First-principles data

r2SCAN+rVV10 gives the reaction O-H* + HfCpCl3 → O-Hf(C5H5)Cl2* + HCl (HfCpCl3 = trichloro(cyclopentadienyl)hafnium) on amorphous WO$_{3}$ surface bearing 4.1 OH groups per square nanometer, a model of the native oxide on W metal (1.46 nm² cell) (remark: not checked against measurements; one patch of a glass that a learned potential made) an energy change of reaction from isolated reactants to adsorbed products of -0.80 eV, a net reaction energy with reactants and products at infinite separation of -0.66 eV and a reaction energy for desorption of the gaseous product of 0.14 eV.
RPBE//rev-vdW-DF2 predicts that the reaction Zr(CH3)* → Zr* + CH3* on Si-terminated ZrSi2(021) (axes c < a < b) (remark: this method puts whole depositions too far uphill) has a reaction energy with each species adsorbed separately of -0.23 eV.
optB88-vdW//rev-vdW-DF2 predicts that the reaction AlH2(Me-amd)* → AlH(Me-amd)* + H* on Al/Rh-terminated RhAl(110) (Me-amd: N,N'-dimethylacetamidinate) (remark: this method puts whole depositions too far uphill) has a reaction energy with each species adsorbed separately of -0.04 eV.
r2SCAN+rVV10 predicts that the reaction Mo(NMe2)4 → C8H23MoN4* + H* (by C-H scission; Mo(NMe2)4 = tetrakis(dimethylamido)molybdenum) on bare Ru(0001) slab (1.01 nm² cell) (remark: not checked against measurements) has an energy change of reaction from isolated reactants to adsorbed products of -5.03 eV.
rev-vdW-DF2 predicts that the conversion of adsorbed CH$_{2}$C to adsorbed CH$_{2}$ plus an adsorbed C atom on the (131) surface of C54-type TiSi$_{2}$ (Si/Ti-terminated, a < b < c) (remark: not checked against measurements; the surface itself rearranges) has a reaction energy with each species adsorbed separately of 0.45 eV.
r2SCAN+rVV10 predicts that the reaction Si-O + H2O → Si-OH + H-O of one molecule with one Si-O bond in amorphous organosilicate dielectric (SiCOH) containing one -CH3 group per silicon atom (simulated as Si$_{22}$C$_{22}$O$_{33}$H$_{66}$) (at one 1.62 Å bond picked as typical, with the attacked Si bonded to 3 O and 1 C, and the leaving O to 2 Si at an angle of 168° to the bond) (remark: this method missed its lab check on reaction energies; the glass is a bond-switching model) has an overall reaction energy from the free gas molecule and guest-free glass to the product (negative if downhill) of -0.18 eV.
RPBE//rev-vdW-DF2 predicts that the reaction CH3NH2* → CH3NH* + H* on Al/Ni-terminated NiAl(110) (remark: not checked against measurements) has a reaction energy with each species adsorbed separately of 0.46 eV.
r2SCAN+rVV10//rev-vdW-DF2 gives *CCCHO + *O → *CCCO + *OH on Cu(111) (remark: not checked against measurements) a reaction energy with each species adsorbed separately of -0.13 eV.
r2SCAN+rVV10//rev-vdW-DF2 predicts that the reaction Ti(CH3)Cl* → Ti(CH3)* + Cl* on Al-terminated Al3Ti(110) (remark: this method puts whole depositions too far uphill) has a reaction energy with each species adsorbed separately of 0.77 eV.
r2SCAN+rVV10//rev-vdW-DF2 gives the reaction Ni(Me-amd)* → Ni* + Me-amd* on Ni(111) (Me-amd: N,N'-dimethylacetamidinate) (remark: this method puts whole depositions too far uphill) a reaction energy with each species adsorbed separately of 0.18 eV.
optB88-vdW//rev-vdW-DF2 predicts that the reaction CH3C* → CH2C* + H* on Mo/Si-terminated tetragonal MoSi2(110) (remark: not checked against measurements) has a reaction energy with each species adsorbed separately of 0.34 eV.
rev-vdW-DF2 predicts that the reaction of adsorbed cyclo[CCH(O)CH$_{2}$CH$_{2}$CCHCH$_{2}$CH] with adsorbed O to adsorbed cyclo[CCH(O)CH$_{2}$CH$_{2}$CCHCHCH] and OH on Rh(111) (remark: not checked against measurements) has a reaction energy with each species adsorbed separately of -0.36 eV.
RPBE//rev-vdW-DF2 gives cleavage of hydrogen from surface-bound CH$_{3}$CH$_{2}$CHC, with CH$_{3}$CHCHC and H both staying adsorbed, on CoSi$_{2}$(111) terminated by silicon (remark: not checked against measurements) a reaction energy with each species adsorbed separately of 0.28 eV.
rev-vdW-DF2//r2SCAN+rVV10 gives the reaction O-H* + SiMe2(NMe2)2 → O-SiMe2(NMe2)* + HNMe2 (SiMe2(NMe2)2 = bis(dimethylamino)dimethylsilane) on methylated amorphous SiO2 (a model of SiOCH), with 2.8 Si-CH3 and 1.4 OH per nm² (1.45 nm² cell) (remark: not checked against measurements; one patch of a glass that a learned potential made; the slab may have a lower form) an energy change of reaction from isolated reactants to adsorbed products of -1.40 eV, a net reaction energy with reactants and products at infinite separation of -1.01 eV and a reaction energy for desorption of the gaseous product of 0.39 eV.
rev-vdW-DF2 predicts that *CHCHC(C)O + *O → *CCHC(C)O + *OH on Mo(321) (remark: not checked against measurements) has a reaction energy with each species adsorbed separately of 0.45 eV.
HSE06-D3(BJ)//r2SCAN+rVV10 predicts that the reaction butanal → butanal* (bound by its C and its O) on amorphous HfO2 with 6.7 OH per nm² (1.19 nm² cell) (remark: not checked against measurements; one patch of a glass that a learned potential made) has an energy change of reaction from isolated reactants to adsorbed products of -0.95 eV.
r2SCAN+rVV10 gives the reaction SiH3CH3(g) → SiH2CH3* + H* (dissociative adsorption) at neighbouring atoms of two dimers in one row (bare Ge and bare Ge) on clean Si(001) 2×1 (2.36 nm² cell) (remark: not checked against measurements; a state with two lone dangling bonds may have a lower, spin-polarized form) a reaction energy relative to the separated reactants of -1.65 eV.
r2SCAN+rVV10 gives the reaction Si-N + NH3 → Si-NH2 + H-N of one molecule with one Si-N bond in hydrogenated amorphous silicon carbonitride (SiCN:H) with 39% H (modelled as Si36N22C28H54) (at one 1.77 Å bond picked for a low transition state, with the attacked Si bonded to 2 N and 2 C, and the leaving N to 1 H and 2 Si at angles of 116° and 118° to the bond) (remark: this method missed its lab check on reaction energies; the glass is a bond-switching model) an overall reaction energy from the free gas molecule and guest-free glass to the product (negative if downhill) of -0.30 eV.
optB88-vdW//rev-vdW-DF2 predicts that the reaction Ir(MeCp)(chd)* + O* → Ir(cyclo[C(CH2)CHCHCHCH])(chd)* + OH* on Ir(211) (chd: 1,3-cyclohexadiene) (remark: this method puts whole depositions too far uphill; a pose with a barely broken bond is lower) has a reaction energy with each species adsorbed separately of -0.74 eV.
rev-vdW-DF2 predicts that the reaction SiH2Br2* → SiHBr2* + H* on Si-terminated NbSi2(10-12) (remark: not checked against measurements) has a reaction energy with each species adsorbed separately of -0.41 eV.
optB88-vdW//rev-vdW-DF2 predicts that the IrSi(011) surface step from IrF$_{2}$* + H* to IrF* + HF* (terminating layer Si, crystal axes b < a < c) (remark: this method puts whole depositions too far uphill) has a reaction energy with each species adsorbed separately of -0.50 eV.
r2SCAN+rVV10 predicts that the reaction Si-O + H2O → Si-OH + H-O of one molecule with one Si-O bond in a-SiOCN containing 11 at.% H (Si$_{40}$O$_{40}$N$_{18}$C$_{10}$H$_{14}$ cell) (at one 1.65 Å bond picked for a low transition state, with the attacked Si bonded to 2 O and 2 N, and the leaving O to 2 Si at an angle of 134° to the bond) (remark: this method missed its lab check on reaction energies; the glass is a bond-switching model) has an overall reaction energy from the free gas molecule and guest-free glass to the product (negative if downhill) of -0.94 eV.
HSE06-D3(BJ)//r2SCAN+rVV10 predicts that the reaction NH3(g) → NH2* + H* (dissociative adsorption) at facing atoms of two dimer rows (bare Si and bare Si) on clean 2×1-reconstructed Si(001) (2.36 nm² cell) (remark: not checked against measurements; the path was followed in a higher electronic state) has a reaction energy relative to the separated reactants of -2.06 eV.
RPBE//rev-vdW-DF2 gives the decomposition of adsorbed SiIN(C(CH$_{3}$)(NCH$_{3}$))(CH$_{3}$) to adsorbed SiN(C(CH$_{3}$)(NCH$_{3}$))(CH$_{3}$) and adsorbed I over Ni-terminated δ-Ni$_{2}$Si(100) (indexed with b < a < c) (remark: not checked against measurements; an adsorbate has partly split; the surface itself rearranges) a reaction energy with each species adsorbed separately of -0.93 eV.